Calculated properties

* monoclinic Ga$_{12}$Al$_4$AsN$_{13}$P$_2$ in Pm, near pair: DFT (PBEsol) density of states within about 0.4 eV of the Fermi energy 0.057 states/eV per atom, energy change ΔE on forming the pair from isolated defects -0.386 eV
* trigonal Ta$_2$NbC$_3$ in P$\bar{3}$m1, neutral C vacancy (V$_{\mathrm{C}}$) (site 3 of 3), 48 atoms/cell: r2SCAN meta-GGA average nearest-neighbor outward relaxation at the defect site 0.050 angstrom, max. displacement of host atoms 0.052 angstrom
* tetragonal Zr$_5$Ru$_4$Cu in P4/mmm, (110) slab, 9.1 Å thick: HSE06 hybrid DFT (remark: doubtful: it includes the strain energy of another functional's geometry) surface energy γ 2.19 J/m²
* monoclinic Sr$_2$Ag$_2$ZrS$_5$ in C2/m, neutral Ag vacancy (V$_{\mathrm{Ag}}$), pure-element reservoirs, 30-atom supercell: DFT (PBEsol) E$_{form}$ 0.69 eV
* Mg3Pd3Ga2 in Cmcm: PET-OMAD-S (machine-learned potential) volume per atom 16.8 A^3/atom
* Ba$_2$NiF$_6$, slab cut parallel to the (0001) plane, ~9 Å thick, indexed on the ordered crystal's axes, outermost Ba replaced by Ca: HISS calculated E$_g$ 7.60 eV
* GeSbTe3 in R-3: r2SCAN+D3(BJ)-ATM volume per atom 33.0 A^3/atom
* Pt2NiZn in I4/mmm: r2SCAN+SOC calculated E$_g$ 0.00 eV
* cubic Cs$_2$TaBr$_6$ in Fm$\bar{3}$m, (110) slab, 3.8 Å thick: SOGGA (remark: doubtful: it includes the strain energy of another functional's geometry) surface energy γ 0.11 J/m²
* tetragonal Hf$_4$ZrRh in P4/mmm: rMS-RPBEl (remark: doubtful: it includes the strain energy of another functional's geometry) ΔE$_f$ -0.30 eV atom⁻¹
* beta-Y2Si2O7 in C2/m, Pb substituting for Si, 1 in 6: PET-OMat-S (machine-learned potential) energy of substitution 7.64 eV
* antiperovskite Ti$_3$TlC: HSEsol calculated E$_g$ 0.00 eV